DFT results

LDA run on InAlPSb (R3m), (11-20) surface, 6.3 Å film finished: ionization energy = 5.2 eV